Computed values

Task: estimate the transition-state theory on rev-vdW-DF2//r2SCAN+rVV10 result for the reaction MoCl5 → MoCl4* + Cl* at a full inhibitor layer of butyltrihydroxysilane (bound by Si(nBu)(OH)3 → SiC4H11O3* + ½ H2; 5.2 per nm²) on clean Mo(110) surface (1.54 nm² cell, gas at 10 Pa) (remark: not checked against measurements; each molecule is taken to wait as the bound ion; from a constrained structure, not a true saddle; includes a rearrangement of the surface; other bonds change too; the adsorbed precursor is ionized, so this holds only at about one per cell; the inhibitors move aside, over an unknown barrier; the product can fall back, so it assumes a further step that takes 1 s; the reference layer relaxed to a lower form; the top may be a constrained point on the way into the layer; with estimated vibrations).
Answer: log10(net TOF / s⁻¹) at 250 °C, without competing reactions -23.1, log10(net TOF / s⁻¹) at 400 °C, without competing reactions -19.8 and log10(net TOF / s⁻¹) at 550 °C, without competing reactions -18.7

Q: What does HSE06-D3(BJ)//r2SCAN+rVV10 give for the reaction Cl* + Hf(NEtMe)4 → NEtMe* + HfCl(NEtMe)3 (Hf(NEtMe)4 = tetrakis(ethylmethylamido)hafnium) on (101) surface of α-cristobalite SiO2 with an areal chlorine density of 4.9 nm⁻² (1.63 nm² cell) (remark: r2SCAN+rVV10 missed its lab check on barriers; a lower path may exist)?
A: The energy barrier with respect to the adsorbed state is 0.99 eV and the ETS − E(separated reactants) is 0.18 eV.

Task: estimate the HSE06-D3(BJ)//r2SCAN+rVV10 result for the reaction O-H* + MoCl5 → O-MoCl4* + HCl (with that O pulled off the surface) on hydroxylated monoclinic HfO2(-111), with 2.3 terminal OH and 2.3 bridging OH per nm² (1.31 nm² cell) (remark: r2SCAN+rVV10 missed its lab check on barriers; a lower path may exist; other bonds change too).
Answer: ETS − E(separated reactants) -2.21 eV

Q: What does transition-state theory on r2SCAN+rVV10 give for the reaction CCTBA → Co2(CO)6* + C6H10* (CCTBA = dicobalt hexacarbonyl tert-butylacetylene) at a full inhibitor layer of butanethiol (bound by BuSH → C4H9S* + ½ H2; 5.6 per nm²), less one molecule per cell, on TiN (100), bare (1.78 nm² cell, gas at 10 Pa) (remark: not checked against measurements; a surface atom is drawn up, over an unknown barrier; from a constrained structure, not a true saddle; its electronic state is in doubt; the final products' energy is unknown; the inhibitors move aside, over an unknown barrier; the reference layer relaxed to a lower form; with estimated vibrations)?
A: The log10(net TOF / s⁻¹) at 150 °C, without competing reactions is -79.8, the log10(net TOF / s⁻¹) at 250 °C, without competing reactions is -65.0 and the log10(net TOF / s⁻¹) at 350 °C, without competing reactions is -54.9.

Task: estimate the transition-state theory on rev-vdW-DF2//r2SCAN+rVV10 result for the reaction [C4H9S]* + Hf(NMe2)4 → NMe2* + [C4H9S]Hf(NMe2)3 (Hf(NMe2)4 = tetrakis(dimethylamido)hafnium) at a full inhibitor layer of butanethiol (bound by BuSH → C4H9S* + ½ H2; 6.5 per nm²) on NiAl (110), bare (0.92 nm² cell, gas at 10 Pa) (remark: not checked against measurements; a higher saddle may lie on the way; a surface atom is drawn up, over an unknown barrier; an inhibitor lifts off the surface, over an unknown barrier; from a constrained structure, not a true saddle; includes a rearrangement of the surface; the products lie above the transition state; the top may be a constrained point on the way into the layer; with estimated vibrations).
Answer: log10(k_−1/s⁻¹) for the reverse step at 250 °C 11.7 and log10 of the reactive sticking probability at 250 °C -26.1

Task: estimate the r2SCAN+rVV10 result for (tert-butyl)phosphine adsorbed on Si0.5Ge0.5(100)-(2×1), with one Cl on each dimer atom (1.22 nm² cell) (remark: a lower, reacted state exists; one random arrangement of the alloy).
Answer: minimum P(molecule)–Si(surface) distance 2.34 Å

Task: estimate the rev-vdW-DF2//r2SCAN+rVV10 result for the reaction [C4H9S]* + MoCl5 → Cl* + [C4H9S]MoCl4 at a full inhibitor layer of butanethiol (bound by BuSH + NH2* → C4H9S* + NH3; 3.4 per nm²), less one molecule per cell, on Si(100)-(2×1), with one NH2 and one H on each dimer, and every NH2 on the same side of the row (1.18 nm² cell) (remark: not checked against measurements; an unconfirmed saddle).
Answer: ETS − E(separated reactants) -0.17 eV and energy barrier with respect to the adsorbed state 0.95 eV

Task: estimate the transition-state theory on rev-vdW-DF2//r2SCAN+rVV10 result for the reaction Ru(tmm)(CO)3 → Ru(tmm)(CO)2* + CO* (Ru(tmm)(CO)3 = tricarbonyl(trimethylenemethane)ruthenium) at a full inhibitor layer of aniline (bound by aniline → C6H6N* + ½ H2; 3.7 per nm²), less one molecule per cell, on clean Cu(110) surface (1.08 nm² cell, gas at 10 Pa) (remark: not checked against measurements; the inhibitors move aside, over an unknown barrier; the top may be a constrained point on the way into the layer; with estimated vibrations).
Answer: Arrhenius activation energy Ea with the adsorbed state as initial state, T = 250 °C 0.84 eV, log k (base 10, k in s⁻¹) for the surface reaction from the adsorbed state at 250 °C 4.4, log10(k_−1/s⁻¹) for the reverse step at 250 °C 8.2 and log₁₀ of the forward reaction rate per surface site (s⁻¹) at 250 °C, back reaction ignored -4.7

Task: estimate the r2SCAN+rVV10 result for the reaction Hf(NEtMe)4 → C12H31HfN4* + H* (by C-H scission; Hf(NEtMe)4 = tetrakis(ethylmethylamido)hafnium) at a full inhibitor layer of aniline (bound by aniline → C6H6N* + ½ H2; 2.7 per nm²), less one molecule per cell, on clean W(110) surface (1.48 nm² cell) (remark: not checked against measurements).
Answer: reaction energy to the adsorbed products, relative to the separated reactants -1.77 eV

Q: What does transition-state theory on optB88-vdW//r2SCAN+rVV10 give for the reaction [C4H9S]* + Ru(tmm)(CO)3 → [C4H9S]Ru(tmm)(CO)2* + CO (Ru(tmm)(CO)3 = tricarbonyl(trimethylenemethane)ruthenium) at a full inhibitor layer of butanethiol (bound by BuSH → C4H9S* + H*; 2.5 per nm²) on TiC (100), bare (1.21 nm² cell, gas at 10 Pa) (remark: not checked against measurements; a spectator ligand has slipped on or left its metal; from a constrained structure, not a true saddle; with estimated vibrations)?
A: The log k (base 10, k in s⁻¹) for the surface reaction from the adsorbed state at 250 °C is -5.9.

Q: What does rev-vdW-DF2//r2SCAN+rVV10 give for the reaction Ru(tmm)(CO)3 → Ru(tmm)(CO)2* + CO (Ru(tmm)(CO)3 = tricarbonyl(trimethylenemethane)ruthenium) at a full inhibitor layer of butylphosphonic acid (bound by BuPO3H2 + OH* → PC4H10O3* + H2O; 4.7 per nm²), less one molecule per cell, on amorphous Ta2O5 film surface with an areal OH density of 4.7/nm² (1.27 nm² cell) (remark: not checked against measurements; a surface atom is drawn up, over an unknown barrier; one patch of a glass that a learned potential made; the reference layer relaxed to a lower form; the slab has a lower form)?
A: The reaction energy from the separated reactants to the separated products is 2.53 eV.

Task: estimate the ωB97M-V//r2SCAN+rVV10 result for the reaction Mo(CO)2(NO)* + H2 → MoH(CO)2(NO)* + H* (with that H on an atom that held the fragment) on β-Si3N4(0001) with 6.0 OH and 6.0 NH per nm², carrying the product of O-H* + Mo(MeCp)(CO)2(NO) → O-Mo(CO)2(NO)* + MeCpH (1.50 nm² cell) (remark: not checked against measurements; the precursor's own reaction is doubtful; the slab has a lower form).
Answer: energy barrier with respect to the adsorbed state 1.29 eV, ETS − E(separated reactants) 0.96 eV and reaction energy to the adsorbed products, relative to the separated reactants 0.49 eV